DFT results

At the PBEsol (partly with r2SCAN force constants) + T-matrix and Boltzmann transport level, a Sc atom occupying a C lattice site in 4H-silicon carbide (4H polytype, hexagonal (h) C site, charge +1, Sc relaxed off the site, like an interstitial beside a vacancy, no free-carrier scattering, 1e20 defects/cm³, averaged over directions) (remark: the same calculation in r2SCAN missed its lab check on dopants that give free carriers; the defect's scattering is probably a little low; from a small supercell, whose images affect the defect strongly) shows a lattice thermal conductivity at 200 K of 280 W/(m K), a lattice thermal conductivity at 400 K of 119 W/(m K) and a lattice thermal conductivity at 600 K of 82.0 W/(m K).

At the rev-vdW-DF2 level, Ru(cyclo[CCHCHCHCHCH])(chd) adsorbed on Ru(0001) precovered with 1.3 C6H6 per nm² (1.59 nm² cell, chd: 1,3-cyclohexadiene) shows a shortest bond from adsorbate Ru to surface Ru of 2.50 Å, a shortest bond from adsorbate C to surface Ru of 2.14 Å, a longest Ru-C bond length within the adsorbate of 2.29 Å and a longest C-C bond length within the adsorbate of 1.54 Å.

At the rev-vdW-DF2 level, Ru_2 cluster on α-cristobalite SiO2(101) with 4.9 single silanols per nm² (lowest form found, unreacted with the surface) (remark: the same calculation in r2SCAN+rVV10 missed its lab check; may include a change of the surface itself; rests on an intact structure that is metastable against reacting with the surface) shows a binding energy per atom against isolated adatoms (positive if bound) of 1.58 eV and an energy to detach one atom as an isolated adatom of 3.16 eV.

According to r2SCAN+rVV10, wurtzite-structure GaN with 41.7% of its cation sites occupied by In (stress-free, one quasi-random Ga28In20N48 cell) has a volume per cation site of 25.83 Å³, a c/a ratio of 1.623 and a mean internal parameter u of 0.3776.

According to LDA, Sr-doped rutile TiO2 with 1 Sr replacing Ti and 2 interstitial H per 16 formula units (lowest arrangement found, stress-free, space group P1, the ideal rutile cell's axes a ≤ b) (remark: not checked against measurements; the rutile cell can't hold a distortion that may lower it) has a lattice constant a of 4.518 Å, a lattice constant b of 4.679 Å, a lattice constant c of 2.979 Å, a volume per formula unit of 31.48 Å³ and a largest deviation of a cell angle from 90° of 1.5 degrees.

At the r2SCAN ΔSCF on r2SCAN+rVV10 geometries level, a surface Hf atom (bonded to 6 O, and to 2 O of the adsorbate; 3.1 Å below the adsorbate-free surface's top heavy atom) beside reacted CF3COOH (split into C2F3O2 (on Hf) and H (on O)) on a-HfO2 (6.7 OH/nm²) (coverage 0.84 per nm²) (remark: its lab check passed, but had no case like this; one small patch, and a learned potential made the glass; other products may be lower; less sure for a transition metal in a compound) shows a core-level Hf 4f7/2 binding-energy shift (relative to the substrate's own line) of 0.49 eV, an initial-state part of the Hf 4f7/2 shift (relative to the substrate's own line) of 0.42 eV and a final-state (screening) part of the Hf 4f7/2 shift (relative to the substrate's own line) of 0.07 eV.

According to a collision-limit estimate on ωB97M-V//PBE0-D3(BJ), the gas-phase reaction SnHBr3 → SnHBr2 + Br (remark: not checked against measurements) has a log10 of an upper bound on the high-pressure rate constant in s⁻¹ (200 °C) of -15.6, a log10 of an upper bound on the high-pressure rate constant in s⁻¹ (300 °C) of -9.8 and a log10 of an upper bound on the high-pressure rate constant in s⁻¹ (400 °C) of -5.7.

At the HSE06 on r2SCAN geometries level, ZnO (P63mc) with F on 6.25% of the O sites (2.6×10²¹ cm⁻³) (periodic array of neutral dopants, at the undoped r2SCAN lattice, no spin-orbit coupling) (remark: not checked against measurements) shows a number of free electrons per dopant of 1 and a computed band gap of the undoped host of 2.514 eV.

According to rev-vdW-DF2, one Pd atom on free-standing monolayer 1H-TaS2 with O in place of one S of the upper face (where it lands from above) (remark: the same calculation in r2SCAN+rVV10 missed its lab check) has a height above the sheet's mid-plane of 2.83 Å.

At the RPBE level, the Rh vacancy defect on the MnP-type RhSi(010) surface terminated by both Rh and Si atoms (ideal cut) (remark: not checked against measurements) shows an effective formation energy (against the bulk, stoichiometric crystal at 300 °C) of 0.73 eV.

At the harmonic transition-state theory on optB88-vdW//rev-vdW-DF2 level, the reaction Al(C2H5)2(Cp)* → Al(C2H5)2* + (Cp)* on Al-terminated γ-TiAl(110) (remark: the same calculation in rev-vdW-DF2 missed its lab check on barriers; no saddle was found on the path; a reactant or product has no intact minimum; further bonds break past the saddle) shows a log10 of the forward rate constant in s⁻¹ (200 °C) of 10.9, a log10 of the forward rate constant in s⁻¹ (300 °C) of 11.4, a log10 of the forward rate constant in s⁻¹ (400 °C) of 11.8 and a log10 of the reaction probability per collision from the gas (300 °C) of 0.0.

At the transition-state theory on ωB97M-V//r2SCAN+rVV10 level, the reaction N-H* + Ru(PhEt)(Et-chd) → N-Ru(Et-chd)(PhEt·H)* (Ru(PhEt)(Et-chd) = (1-ethyl-1,4-cyclohexadiene)(ethylbenzene)ruthenium) on amorphous Si3N4 with 4.3 NH2 and 4.3 NH per nm² (1.16 nm² cell, gas at 10 Pa) (remark: r2SCAN+rVV10 missed its lab check on sticking probabilities; a lower path may exist; crowded by its periodic images; its edge-sharing tetrahedra may be unusually reactive; one patch of a glass that a learned potential made; the adsorbed and transition states count from slightly different forms of the surface; the product can fall back, so it assumes a further step that takes 1 s; the reference surface relaxed to a lower form; the slab has a lower form; with estimated vibrations) shows a log10 of the net rate per site in s⁻¹, ignoring competing reactions (150 °C) of -17.6, a log10 of the net rate per site in s⁻¹, ignoring competing reactions (250 °C) of -16.1, a log10 of the net rate per site in s⁻¹, ignoring competing reactions (350 °C) of -16.0 and a log10 of the net rate per site in s⁻¹, ignoring competing reactions (450 °C) of -16.0.

According to LAK on r2SCAN geometries, a Ga atom (bonded to 4 O; 2.31 Å from the defect) at interstitial H (charge -1; as a hydroxyl; nearest metals Ga at 2.3 Å, Zn at 2.5 Å, Zn at 2.5 Å, Zn at 2.5 Å and Ga at 2.6 Å) in amorphous mixed oxide of indium, gallium and zinc in the atomic proportions 4:2:3 (remark: such values missed their lab check; a learned potential made the glass; it may ionize in a larger cell; metals trap two of the electrons, and in HSE06 such forms are almost never as stable as charge +1) has a quadrupole coupling C_Q of ⁷¹Ga of 22.0 MHz.

According to PBEsol, the band of the less bonded N-H stretch of hydrogen-bonded NH2 bonded to Al (3 modes per cell) on AlN(0001) covered by 3/4 ML NH2 + 1/4 ML NH3 at Al atop sites (1.0 nm² cell) (remark: not checked against measurements; the slab has an unscreened polarization field; rough, from few k-points) has an infrared intensity (per cell, summed over both in-plane directions) of 190 km/mol.

At the r2SCAN + a Boltzmann size-effect model level, TaB (Cmcm) ((101) top surface, current in that plane and perpendicular to [10-1], single crystal with fully diffuse surfaces) (remark: not checked against measurements; its bulk resistivity comes from a calculation that missed its lab check) shows a thin-film resistivity at 295 K (5 nm thick) of 18.2 μΩ cm, a thin-film resistivity at 295 K (10 nm thick) of 13.5 μΩ cm and a thin-film resistivity at 295 K (20 nm thick) of 10.8 μΩ cm.

According to harmonic transition-state theory on RPBE//rev-vdW-DF2, the reaction CH3CH2C(O)CCHCCHCH* → CH3CH2C(O)CCHC* + C2H2* on Mo(110) (remark: the barrier may be too low, as DFT didn't follow the whole path) has a log10 of the forward rate constant in s⁻¹ (200 °C) of 6.0, a log10 of the forward rate constant in s⁻¹ (300 °C) of 7.3, a log10 of the forward rate constant in s⁻¹ (400 °C) of 8.2 and a log10 of the backward rate constant in s⁻¹ (300 °C, per site at unit coverages) of 1.5.

At the ωB97M-V//r2SCAN+rVV10 level, ZnEt2 adsorbed on bare hexagonal La2O3(0001) (coverage 0.83 per nm², intact) (remark: not checked against measurements) shows an adsorption energy (negative if bound) of -1.15 eV.

At the LAK on r2SCAN geometries level, an O atom (bonded to 3 In; 2.95 Å from the defect) at an O vacancy (charge 0; the missing O was bonded to 3 In; nearest metals In at 1.5 Å, In at 2.0 Å, In at 2.3 Å, In at 3.4 Å and In at 3.6 Å) in amorphous In2O3 (remark: such values missed their lab check; a learned potential made the glass; it may ionize in a larger cell) shows a quadrupole coupling C_Q of ¹⁷O of 4.70 MHz.

According to r²SCAN, an extra Fe atom in amorphous SiO2 (charge +3, mean over cells' lowest sites) (remark: a learned potential made the glass) has a Bader charge of Fe of 1.85 e and a net spin moment of 5 μB.

At the r2SCAN+rVV10 level, (dimethylamino)trimethylsilane adsorbed on TiC (100), bare (1.21 nm² cell) (remark: not checked against measurements) shows a molecular adsorption energy (negative if bound) of -1.09 eV.

According to r2SCAN+rVV10, wurtzite-structure ZnO with 50% of its cation sites occupied by Mg (stress-free, one quasi-random Zn24Mg24O48 cell, lowest unconstrained path found for polarization reversal in 48 formula units) (remark: not checked against measurements; its saddle is one of uniform reversal) has a switching barrier of 31.0 meV per formula unit.

At the ωB97M-V//ωB97X-D3(BJ) level, gaseous NHSiMe3 (name: trimethylsilylaminyl radical) shows a N 2p share of the extra electron's orbital in the relaxed anion of 83 %, a C 2p share of the extra electron's orbital in the relaxed anion of 8 % and a root-mean-square radius of the extra electron's orbital in the relaxed anion of 1.5 Å.

According to r²SCAN, the Ni vacancy on Al/Ni-terminated CsCl-type NiAl(110) (ideal cut) (remark: not checked against measurements) has a Vineyard attempt frequency (along [001]) of 75 THz and a magnitude of the saddle's imaginary frequency (along [001]) of 4.3 THz.

According to PBE0-D3(BJ)/SMD//B3LYP-D4, the aqueous cleavage of the Si-O bond of Si(CH3)3-OSi(OH)3 (a cluster model of a silylated oxide or low-k film) by acetic acid (3 further explicit waters, etchant at 1 mol/L, associative path) (remark: this method missed its lab check; the change with temperature is unreliable) has a log10 of the Eyring rate per bond in s⁻¹ (80 °C, 1 mol/L of etchant) of -6.8.